Simulation summary

crystal; symmetry; theory; result
triclinic CaP₁₅; P1̄; r2SCAN+rVV10; "phosphorus 3p occupation number per atom 3.4; mean energy of the filled phosphorus 3p states measured from the Fermi level -5.29 eV"
monoclinic Ba₃SbP; P2₁/c; r2SCAN+rVV10; "barium 5p occupation number per atom 6.0; normalized first moment of the occupied Ba 5p projected density of states about the VBM -13.37 eV; antimony 5s occupation number per atom 1.8; normalized first moment of the occupied Sb 5s projected density of states about the VBM -7.83 eV; antimony 5p occupation number per atom 4.9; normalized first moment of the occupied Sb 5p projected density of states about the VBM -1.05 eV"